Crystal, Space group, Functional, Remark, Mixing energy relative to Sc2Zn2Sn and Sc2Zn2Si in the Cmmm structure [meV atom⁻¹]
Sc6Zn6Sn2Si, C2/m, WC, doubtful: it includes the strain energy of another functional's geometry, 11.54